Computed values

Q: What does HISS+SOC give for the barium nickel palladium phosphide Ba₂NiPd₃P₈ [P4̄m2]?
A: The density of states within about 0.4 eV of the Fermi level is 0.203 states/eV per atom and the energy of mixing from BaPd2P4 and BaNi2P4 in the I4/mmm structure is 9.583 meV/atom.

Q: What does rev-vdW-DF2 give for InSiS₃ [P3̄1m]?
A: The volume is 21.9 Å³ per atom.